Calculated properties

When Er5Mg3 (Im-3m) (non-spin-polarized) is calculated with PBE, the formation energy is 0.02 eV per atom.
When BaAuSn (P-6m2) is calculated with r2SCAN, the formation energy is -0.78 eV per atom.
We ran r2SCAN+U on Li2VIO7 (P1) and found that its formation energy is -1.54 eV per atom.
We ran r2SCAN on NaYbS2 (R-3m) and found that its formation energy is -1.90 eV per atom.
We ran r2SCAN+rVV10 on KTl2PdBr5 (P4/mmm) and found that its formation energy is -0.96 eV per atom.
We ran r2SCAN+U+rVV10 on MnTiI5 (C2/m) and found that its formation energy is -0.89 eV per atom.
We ran r2SCAN+U on LiFeCrO4 (Pmn2_1) and found that its formation energy is -1.96 eV per atom.
When BaSr(CO3)2 (Pmn21) is calculated with r2SCAN, the formation energy is -2.45 eV per atom.